single-silanol-terminated (101) surface of α-cristobalite SiO2 with a hydroxyl density of 4.9 nm⁻², etch step (*O)3Si(NH2) + H2O(g) → (*O)2Si(NH2)(OH) + *OH (H2O breaking the Si-O back bond), periodic slab with a lateral area of 1.63 nm² by HSE06-D3(BJ)//r²SCAN+rVV10 with a ωB97M-V cluster correction (remark: r2SCAN+rVV10 missed its lab check on barriers) → ΔE‡ relative to the adsorbed reactants 1.77 eV